Simulation summary

## silanol-terminated SiO2(101) in the α-cristobalite structure, αOH = 4.9 OH/nm² (single silanols only), reaction O-SiMe3* + SiH2(NEt2)2 → O-SiH2(NEt2)* + SiMe3(NEt2) (inhibitor's displacement; following O-H* + SiMe3(NMe2) → O-SiMe3* + HNMe2; the grafted Si is bonded to one O of the surface), periodic surface cell, 1.63 nm²
RPBE//r2SCAN+rVV10 results
remark: not checked against measurements
E_ads of the unreacted molecule (negative = bound): 0.49 eV
E_rxn (separated products vs. separated reactants): 0.19 eV
reaction energy to the adsorbed product state, referenced to the separated reactants, before desorption: 0.54 eV
desorption energy of the gas-phase product: -0.34 eV